orthorhombic In3Ir5 (Cmmm, No. 65), iridium-193 Mössbauer spectra by DFT-r2SCAN => mean isomer shift against Ir metal -0.94 mm/s
WNi5Ir6 (Immm), 193Ir Mössbauer spectrum by DFT-r2SCAN => mean isomer shift against Ir metal 0.63 mm/s
trigonal Ir2BaP2 (P3221, No. 154), iridium-193 Mössbauer spectra by DFT-r2SCAN => mean isomer shift against Ir metal -0.07 mm/s
orthorhombic Ir5Ca2Si4 (Fmmm, No. 69), iridium-193 Mössbauer spectra by DFT-r2SCAN => mean isomer shift against Ir metal 0.08 mm/s